First-principles data

Crystal & Case & Functional & Remark & Log10 of the uptake rate on Cu(111) over that on SiOCH (150 °C) & Log10 of the uptake rate on Cu(111) over that on SiOCH (250 °C) & Log10 of the uptake rate on Cu(111) over that on SiOCH (350 °C) \\
\hline
bare Cu(111) versus methylated amorphous SiO2 (a model of SiOCH), with 2.8 Si-CH3 and 1.4 OH per nm² & initial uptake of RuO4 after the inhibitor butylphosphonic acid (100 Pa; a layer with a one-molecule gap in each cell wherever it stays, which leaves SiOCH with none), precursor at 10 Pa & transition-state theory on r2SCAN+rVV10 (no better than guessing on published processes) & this method missed its lab check on sticking probabilities; first steps on ideal surfaces, not a film's selectivity; one patch of a glass that a learned potential made; the slab may have a lower form; this approach missed its lab check on selectivity; uptake on Cu(111) is rough; uptake on SiOCH may be too low & 12.8 & 10.6 & 8.8 \\